Simulation summary

Formula; Space group; Case; Theory; Result; experiment
scandium tantalate; No. 15; -; DFT (PBE); formation enthalpy -3.1 eV per atom; -
TaNbS2F4; No. 123; under uniaxial strain of -2% in the [100] direction; DFT (PBE); computed E_g 0.0 eV; -
Au2In6Bi; No. 164; -; DFT (PBEsol); computed E_g 0.0 eV; -
manganese(II) chloride; No. 12; ε_biax = -3.6% in the (001) plane; rVV10; "lattice constant a 6.153 Å; b 3.561 Å; lattice constant c 6.287 Å; volumetric mass density 3.211 g/cm3; average nearest-neighbor distance 2.520 Å; smallest first-neighbour distance of chlorine 2.520 Å"; unstrained MnCl2 (scacchite, R-3m): density = 2.98 g/cm³ (specific gravity)
AgBiSeTe; No. 160; -; DFT (PBEsol); computed E_g 0.5 eV; -
VWGe2Si2; P4/mmm; +1% biaxial strain in the (001) plane; optB88-vdW; cell volume per atom 15 Å3/atom; -
CsY2CAs; No. 99; +1% biaxial strain parallel to (001), zero out-of-plane strain; WC; computed smallest direct gap 0.384 eV; -
In4BP5; No. 8; -; HSE06@PBE; computed smallest direct gap 1.312 eV; -